* BaSrZnWO₆ (space group F4̄3m): PBEsol E_f -2.55 eV per atom